According to optB86b-vdW, a (100) slab of V-Pt-Pd compound VPt4Pd2 [#12] (8.6 Å thick film) has a work function of 5.10 eV.
According to DFT (PBEsol), the Ca-Ir-Zn compound CaIrZn2 [#63] has a density of states within about 0.4 eV of the Fermi level of 0.422 states/eV per atom, a shear modulus (Hill average) of 23.89 GPa, a Young's modulus (Hill average) of 62.14 GPa, a highest zone-centre vibration of the computed cell of 215.6 cm⁻¹, a Poisson's ratio (Hill average) of 0.300 and a longitudinal speed of sound in a polycrystal of 3.175 km/s.
At the DFT (r2SCAN) level, a lutetium-on-gold substitution (LuAu) in Ti-Au compound TiAu2 [#139] (substituted fraction x = 1/18) shows a density of states within about 0.4 eV of the Fermi level of 0.560 states/eV per atom, a spin polarisation near the Fermi level of 42.49 %, a net spin moment of the cell of 8.58 μB and a largest spin moment on one atom of 0.946 μB.
In experiments on BaTiO3 (P4mm), the formation enthalpy is -1659.8 kJ/mol (298 K). At the SevenNet-0+D3(BJ) (machine-learned potential) level, BaTiO3 (barium titanium oxide) [#20] shows a formation energy of -3.22 eV per atom.
According to rev-vdW-DF2, a copper-on-rhodium substitution (CuRh) in A15 Cr3Rh (substituted fraction x = 1/8) has a density of states within about 0.4 eV of the Fermi level of 1.385 states/eV per atom.
At the hybrid DFT (HSE06) level, a (11-20) slab of CsCaInBr6 (cesium calcium indium bromide) [#149] (14.4 Å thick film) shows an electron affinity of 3.90 eV.
At the HLE17 level, Al4Ga6N12ScY [#5] shows a mean electron effective mass of 0.30 electron masses.
According to rMS-RPBEl, a neutral nickel-on-iridium antisite (NiIr) in Al2InIr2NiTi3 [#38] (27-atom host supercell) has a density of states within about 0.4 eV of the Fermi level of 0.461 states/eV per atom.
At the hybrid DFT (HSE06) level, a tungsten-on-vanadium substitution (W_V) (12-fold site) in V5Sb4 (vanadium antimonide) [#87] (substituted fraction x = 1/15) (remark: doubtful: it includes the strain energy of another functional's geometry) shows a substitution energy of 0.34 eV.
At the hybrid DFT (HSE06) level, a (100) slab of Mg2C3 (magnesium carbide) [#58] (13.2 Å thick film) shows an electron affinity of 3.22 eV.
According to SCAN, CaV2O6 (calcium vanadium oxide) [#12] has a calculated widest gap near the Fermi level of 3.188 eV and a calculated gap between filled and empty levels of 3.188 eV.
According to DFT (r2SCAN), As3Cd4Ge4P5 [#8] has a density of states within about 0.4 eV of the Fermi level of 0.219 states/eV per atom.
At the DFT (PBEsol) level, Ge substituting for Al in CaAlSiO4F [C2/c] (1 in 6) shows a net spin moment of the cell of 1 μB and a largest spin moment on one atom of 0.282 μB.
According to PET-OMat-S (machine-learned potential), a neutral vacancy on the lead sublattice (VPb) in BaPb2S3 (barium lead sulfide) [#164] (pure-element reservoirs, 24-atom supercell) has a formation energy of 2.73 eV.
According to DFT (r2SCAN), a neutral Fe vacancy (site 1 of 4) in MnFe15 [Pm-3m] (32-atom cell) has a mean outward shift of the defect site's first shell of neighbours of -0.130 Å and a largest shift of a host atom of 0.130 Å.
At the DFT (r2SCAN) level, a tantalum-on-germanium substitution (TaGe) in Ge2N2O [#8] (substituted fraction x = 1/12) shows a substitution energy of -0.75 eV.
At the HSE03 level, an ultrathin sheet of At3Sb [#148] (1-layer-thick film) shows a calculated smallest direct gap of 2.352 eV and a hole mass (harmonic mean over directions) of 1.060 m_e.
According to PET-OMat-S (machine-learned potential), a (10-10) slab of BaMg2FeH8 (barium magnesium iron hydride) [#164] (7.8 Å thick film) has a surface energy of 0.42 J/m².
At the DFT-LDA level, rock-salt NV [#225] shows a density of states within about 0.4 eV of the Fermi level of 0.826 states/eV per atom.
According to PET-OMat-S (machine-learned potential), the Sr-Pd-Al compound SrPd2Al [#166] has a bulk modulus of 54 GPa.
According to DFT (r2SCAN), SnGe5C2 [Pmm2] has a volume of 17.0 Å³ per atom.
At the DFT (r2SCAN) level, GeSc4SiZn6 [#42] shows a density of 5.502 g/cm³, a mean distance to the nearest neighbour of 2.595 Å, a lattice constant a of 6.515 Å, a lattice constant b of 8.492 Å, a lattice constant c of 14.68 Å and a mean distance from Si to its 3 nearest neighbours of 2.434 Å.
At the DFT (r2SCAN) level, the Co-Pt-Ni-Al compound Co2Pt2NiAl [#12] shows a density of states within about 0.2 eV of the Fermi level of 0.703 states/eV per atom, a spin polarisation near the Fermi level of -53.66 % and a largest spin moment on one atom of 2.023 μB.
According to hybrid DFT (HSE06), a (010) slab of ClHNiO [#160] (9.7 Å thick film) has an ionization potential of 7.66 eV.
At the DFT (PBEsol) level, a (100) slab of Ba-Au-Sn compound BaAu2Sn2 [#129] (4.8 Å thick film) shows a work function of 3.40 eV.
At the DFT (r2SCAN) level, the Ta-W compound Ta8W [#139] shows a density of states within about 0.4 eV of the Fermi level of 1.161 states/eV per atom.
At the hybrid DFT (HSE06) level, TaAs (tantalum arsenide) [#63] (remark: doubtful: it includes the strain energy of another functional's geometry) shows a formation energy of -0.62 eV per atom.
When undoped MgTe (β, wurtzite, P63mc) is measured, the band gap is 3.49 eV (direct). According to DFT (r2SCAN), an indium-on-magnesium substitution (InMg) in wurtzite MgTe (substituted fraction x = 1/18) has a calculated widest gap near the Fermi level of 1.665 eV and a calculated gap between filled and empty levels of 0.045 eV.
According to DFT (PBEsol), the Fe-Co-Pd compound Fe3Co8Pd2 [#12] has a calculated band gap of 0.00 eV.
According to DFT (PBEsol), a neutral vanadium-on-gallium antisite in V-Cu-Ga compound VCuGa2 [#123] (32-atom host supercell) has a density of states within about 0.4 eV of the Fermi level of 0.486 states/eV per atom.
At the DFT (PBEsol) level, a selenium-on-chlorine substitution (SeCl) in Cl6CsI [#166] (substituted fraction x = 1/24) shows a net spin moment of the cell of 1 μB and a largest spin moment on one atom of 0.347 μB.
According to mBEEF, a neutral vacancy on the hydrogen sublattice (VH) (1-fold site) in Cs3PdH5 (cesium palladium hydride) [#127] (pure-element reservoirs, 36-atom supercell) (remark: doubtful: it includes the strain energy of another functional's geometry) has a formation energy of 1.20 eV.